| Compound | Symmetry | Case | Functional | Remark | Substitution energy [eV] |
|---|---|---|---|---|---|
| FSeY | #129 | F-site Cl (Cl_F), 1 in every 16 substituted | LDA | doubtful: it includes the strain energy of another functional's geometry | 3.37 |
| beta-LiPb | Pm-3m | Ag substituting for Pb, 1 in 16 | r²SCAN | doubtful | 0.39 |
| Sr3ZnPtO6 | R-3c | Cd substituting for Zn, 1 in 4 | HSE06 | - | 0.72 |
| AlBInP3 | #156 | P-site S (S_P) (next to 1 B), 1 in every 27 substituted | r2SCAN+SOC | - | 0.20 |